Computed values

tetragonal Cu$_{2}$SrO$_{4}$ in #88 | r2SCAN | optical transition energy (median): 2.870 eV